HSE06 ΔSCF run on a-Al₂O₃/a-InGaZnO₄ stack, Zn atom (bonded to 4 O at 1.97 to 2.03 Å; 1.9 Å from the defect's centre; 4.1 Å into the amorphous InGaZnO4 from the interface) at an O vacancy (charge +2; 3.9 Å into the amorphous InGaZnO4 from the interface) in a stack (remark: atoms' shifts narrowly missed their lab check; one small model of the interface; includes a wider rearrangement of the stack; an unsure alignment) finished: core-level Zn 2p binding-energy shift (relative to the same atom without the defect) = 0.15 eV
r²SCAN ΔSCF run on amorphous In-Ga-Zn-O (In:Ga:Zn = 3:1:2), Zn atom (neighbours O at 2.00, 2.03, 2.07, 2.08 and 2.08 Å; nearest metal Zn at 2.95 Å; 2.66 Å from the defect) at interstitial H (charge +1; as a hydroxyl; nearest metals Zn at 2.4 Å, Zn at 2.5 Å, Zn at 2.7 Å, Zn at 2.8 Å and Ga at 3.1 Å) (remark: not checked against measurements; a learned potential made the glass; without the cell's charged background, about 0.2 eV higher per unit of positive charge) finished: core-level Zn 2p binding-energy shift (relative to its element's mean in the defect-free film) = -0.08 eV